DFT results

## perovskite CaHfO3, (001) film at +3% biaxial strain, space group P21/m
DFT (LDA) results
remark: not checked against measurements
calculated E_gap: 4.2 eV

## tetragonal (P42/nmc) Hf0.5Zr0.5O2 with Ni on 9.38% of the cation sites and compensating vacancies on 4.69% of the O sites, stress-free, one quasi-random Zr15Hf14Ni3O61 cell
hybrid DFT (HSE06) results
remark: not checked against measurements; the tetragonal cell is distorted, and is tetragonal only on average
calculated E_gap (counting any defect levels): 4.7 eV

## antipolar o-ZrO2 (Pbca) with 6.25% Mn cation substitution compensated by 3.12% vacancies on the O sublattice, stress-free, Zr30Mn2O62 SQS supercell, one configuration
r2SCAN+rVV10 results
remark: not checked against measurements
calculated E_gap (counting any defect levels): 2.1 eV

## tetragonal P42/nmc ZrO2 with Y and Nb substituting 3.12% and 3.12% of the cations, respectively, stress-free, Zr30YNbO64 SQS supercell, one configuration
HSE06 on r2SCAN+rVV10 geometries results
remark: not checked against measurements
calculated E_gap (counting any defect levels): 5.0 eV

## antipolar o-Hf0.5Zr0.5O2 (Pbca) with 3.12% of cation sites occupied by Ga and 3.12% by Ta, stress-free, Hf15Zr15GaTaO64 SQS supercell, one configuration
r2SCAN+rVV10 results
remark: not checked against measurements
calculated E_gap (counting any defect levels): 4.2 eV

## polar orthorhombic (Pca21) Hf0.5Zr0.5O2 with S on 3.12% of the anion sites, stress-free, Hf16Zr16O62S2 SQS supercell, one configuration
HSE06 on r2SCAN+rVV10 geometries results
remark: not checked against measurements
calculated E_gap (counting any defect levels): 4.0 eV

## wurtzite AlN with In on 4.17% of the cation sites, stress-free, one quasi-random Al46In2N48 cell, uniform polarization reversal through the layered hexagonal structure
HSE06 on r2SCAN+rVV10 geometries results
calculated E_gap (at the transition state): 4.3 eV

## ZrO2 in the tetragonal P42/nmc structure with Al replacing 6.25% of the cations, charge-balanced by vacancies on 1.56% of the O sites, lattice-matched to the polar phase's (001) plane under 0% biaxial strain, own minimum-energy orientation, cation disorder from a single Zr30Al2O63 SQS
DFT (r2SCAN) results
remark: not checked against measurements; the tetragonal cell is distorted, and is tetragonal only on average
calculated E_gap (counting any defect levels): 4.2 eV